Simulation summary

r2SCAN meta-GGA predicts that Y3MgAlS7 in P6_3, no. 173 (T = 600 K) has a lattice thermal conductivity (a) of 0.95 W/(m K), a lattice thermal conductivity (b) of 0.95 W/(m K) and a lattice thermal conductivity (c) of 1.5 W/(m K).
r2SCAN meta-GGA gives K2SrP4O12 in I-4, no. 82 (T = 600 K) a lattice thermal conductivity (a) of 0.75 W/(m K), a lattice thermal conductivity (b) of 0.75 W/(m K) and a lattice thermal conductivity (c) of 0.59 W/(m K).
r2SCAN+rVV10 predicts that CsHgAsS3 in P21/c (at 300 K) has a lattice thermal conductivity of 0.45 W/(m K), an isotopically pure lattice thermal conductivity of 0.45 W/(m K), a lattice thermal conductivity in 100 nm grains of 0.38 W/(m K), a lattice thermal diffusivity of 0.34 mm²/s, an isochoric heat capacity of 1.32 MJ/(m³ K) and a heat capacity weighted anharmonic linewidth percent of frequency of 5.3.
r2SCAN+rVV10 predicts that BN in P-6m2, no. 187 (T = 600 K) has a lattice thermal conductivity of 130 W/(m K), an isotopically pure lattice thermal conductivity of 140 W/(m K), a lattice thermal conductivity in 100 nm grains of 90 W/(m K), a lattice thermal diffusivity of 38 mm²/s, an isochoric heat capacity of 3.31 MJ/(m³ K) and a heat capacity weighted anharmonic linewidth percent of frequency of 0.85.
r2SCAN meta-GGA gives CsSb(PO4)2 in P-3, no. 147 (T = 300 K) a lattice thermal conductivity (a) of 3.0 W/(m K), a lattice thermal conductivity (b) of 3.0 W/(m K) and a lattice thermal conductivity (c) of 0.98 W/(m K).
r2SCAN meta-GGA gives SrMg2S3 in P-3m1, no. 164 (T = 300 K) a lattice thermal conductivity (a) of 4.0 W/(m K), a lattice thermal conductivity (b) of 4.0 W/(m K) and a lattice thermal conductivity (c) of 3.3 W/(m K).
r2SCAN+rVV10 predicts that Bi6TeO12 in R-3 (at 600 K) has a lattice thermal conductivity of 1.5 W/(m K), an isotopically pure lattice thermal conductivity of 1.5 W/(m K), a lattice thermal conductivity in 100 nm grains of 1.3 W/(m K), a lattice thermal diffusivity of 0.57 mm²/s, an isochoric heat capacity of 2.57 MJ/(m³ K) and a heat capacity weighted anharmonic linewidth percent of frequency of 8.0.
r2SCAN meta-GGA predicts that BiCd2SbO6 in R3, no. 146 (T = 300 K) has a lattice thermal conductivity of 2.7 W/(m K), an isotopically pure lattice thermal conductivity of 2.7 W/(m K), a lattice thermal conductivity in 100 nm grains of 1.9 W/(m K), a lattice thermal diffusivity of 1.1 mm²/s, an isochoric heat capacity of 2.47 MJ/(m³ K) and a heat capacity weighted anharmonic linewidth percent of frequency of 4.3.
r2SCAN meta-GGA predicts that CuPN2 in I-42d (at 300 K) has a lattice thermal conductivity of 15 W/(m K), an isotopically pure lattice thermal conductivity of 15 W/(m K), a lattice thermal conductivity in 100 nm grains of 5.4 W/(m K), a lattice thermal diffusivity of 5.4 mm²/s, an isochoric heat capacity of 2.77 MJ/(m³ K) and a heat capacity weighted anharmonic linewidth percent of frequency of 2.4.
r2SCAN meta-GGA gives La2O2Te in I4/mmm, no. 139 (T = 600 K) a lattice thermal conductivity of 3.5 W/(m K), an isotopically pure lattice thermal conductivity of 3.6 W/(m K), a lattice thermal conductivity in 100 nm grains of 2.9 W/(m K), a lattice thermal diffusivity of 2.0 mm²/s, an isochoric heat capacity of 1.79 MJ/(m³ K) and a heat capacity weighted anharmonic linewidth percent of frequency of 3.7.
r2SCAN meta-GGA predicts that CrAsTe in Pca21 (at 600 K) has a lattice thermal conductivity of 6.7 W/(m K), an isotopically pure lattice thermal conductivity of 6.8 W/(m K), a lattice thermal conductivity in 100 nm grains of 4.2 W/(m K), a lattice thermal diffusivity of 3.6 mm²/s, an isochoric heat capacity of 1.87 MJ/(m³ K) and a heat capacity weighted anharmonic linewidth percent of frequency of 1.2.
r2SCAN meta-GGA gives CuAlCr4Se8 in F-43m (at 600 K) a lattice thermal conductivity of 4.6 W/(m K), an isotopically pure lattice thermal conductivity of 4.7 W/(m K), a lattice thermal conductivity in 100 nm grains of 2.7 W/(m K), a lattice thermal diffusivity of 2.3 mm²/s, an isochoric heat capacity of 1.97 MJ/(m³ K) and a heat capacity weighted anharmonic linewidth percent of frequency of 2.0.
r2SCAN+U gives Nd2NiMnO6 in P21/c (at 300 K) a lattice thermal conductivity of 6.1 W/(m K), an isotopically pure lattice thermal conductivity of 6.1 W/(m K), a lattice thermal conductivity in 100 nm grains of 3.7 W/(m K), a lattice thermal diffusivity of 2.1 mm²/s, an isochoric heat capacity of 2.85 MJ/(m³ K) and a heat capacity weighted anharmonic linewidth percent of frequency of 2.0.
r2SCAN meta-GGA gives NiGa2S4 in C2, no. 5 (T = 600 K) a lattice thermal conductivity (a) of 1.9 W/(m K), a lattice thermal conductivity (b) of 1.9 W/(m K) and a lattice thermal conductivity (c) of 2.4 W/(m K).
r2SCAN+rVV10 predicts that In2TeSe4 in I4/m, no. 87 (T = 300 K) has a lattice thermal conductivity of 3.3 W/(m K), an isotopically pure lattice thermal conductivity of 3.3 W/(m K), a lattice thermal conductivity in 100 nm grains of 2.1 W/(m K), a lattice thermal diffusivity of 2.3 mm²/s, an isochoric heat capacity of 1.40 MJ/(m³ K) and a heat capacity weighted anharmonic linewidth percent of frequency of 1.9.
r2SCAN meta-GGA predicts that BaSm2O4 in Pnma, no. 62 (T = 600 K) has a lattice thermal conductivity of 2.1 W/(m K), an isotopically pure lattice thermal conductivity of 2.1 W/(m K), a lattice thermal conductivity in 100 nm grains of 1.8 W/(m K), a lattice thermal diffusivity of 0.88 mm²/s, an isochoric heat capacity of 2.41 MJ/(m³ K) and a heat capacity weighted anharmonic linewidth percent of frequency of 6.6.
r2SCAN+U predicts that orthorhombic NdCoO3 in Pnma, no. 62 (T = 600 K) has a lattice thermal conductivity of 3.3 W/(m K), an isotopically pure lattice thermal conductivity of 3.3 W/(m K), a lattice thermal conductivity in 100 nm grains of 2.5 W/(m K), a lattice thermal diffusivity of 0.92 mm²/s, an isochoric heat capacity of 3.57 MJ/(m³ K) and a heat capacity weighted anharmonic linewidth percent of frequency of 4.6.
r2SCAN meta-GGA gives MgIn2N2 in R-3m, no. 166 (T = 600 K) a lattice thermal conductivity of 4.4 W/(m K), an isotopically pure lattice thermal conductivity of 4.4 W/(m K), a lattice thermal conductivity in 100 nm grains of 3.2 W/(m K), a lattice thermal diffusivity of 1.6 mm²/s, an isochoric heat capacity of 2.71 MJ/(m³ K) and a heat capacity weighted anharmonic linewidth percent of frequency of 6.6.
r2SCAN+U predicts that CuNiFe4O8 in C2/m, no. 12 (T = 300 K) has a lattice thermal conductivity (a) of 19 W/(m K), a lattice thermal conductivity (b) of 22 W/(m K) and a lattice thermal conductivity (c) of 21 W/(m K).
r2SCAN+U predicts that Mo(PO4)F in C2/m, no. 12 (T = 600 K) has a lattice thermal conductivity (a) of 2.1 W/(m K), a lattice thermal conductivity (b) of 3.4 W/(m K) and a lattice thermal conductivity (c) of 2.0 W/(m K).
r2SCAN+rVV10 gives BaCuS3 in P2_1, no. 4 (T = 300 K) (remark: metallic, and in good metals electrons carry most of the heat; the lattice part leaves out scattering by electrons, so may be too high) a lattice thermal conductivity (a) of 2.1 W/(m K), a lattice thermal conductivity (b) of 1.8 W/(m K) and a lattice thermal conductivity (c) of 1.4 W/(m K).
r2SCAN+U predicts that zircon-type CeVO4 (T = 600 K) has a lattice thermal conductivity of 4.0 W/(m K), an isotopically pure lattice thermal conductivity of 4.0 W/(m K), a lattice thermal conductivity in 100 nm grains of 3.2 W/(m K), a lattice thermal diffusivity of 1.5 mm²/s, an isochoric heat capacity of 2.56 MJ/(m³ K) and a heat capacity weighted anharmonic linewidth percent of frequency of 4.0.
r2SCAN meta-GGA predicts that Sc4N2Se3 in C2/m, no. 12 (T = 300 K) has a lattice thermal conductivity of 5.0 W/(m K), an isotopically pure lattice thermal conductivity of 5.1 W/(m K), a lattice thermal conductivity in 100 nm grains of 3.7 W/(m K), a lattice thermal diffusivity of 2.7 mm²/s, an isochoric heat capacity of 1.86 MJ/(m³ K) and a heat capacity weighted anharmonic linewidth percent of frequency of 1.5.
r2SCAN meta-GGA predicts that Cd2P3Cl in C2/c, no. 15 (T = 300 K) has a lattice thermal conductivity of 1.9 W/(m K), an isotopically pure lattice thermal conductivity of 1.9 W/(m K), a lattice thermal conductivity in 100 nm grains of 1.3 W/(m K), a lattice thermal diffusivity of 1.1 mm²/s, an isochoric heat capacity of 1.64 MJ/(m³ K) and a heat capacity weighted anharmonic linewidth percent of frequency of 3.1.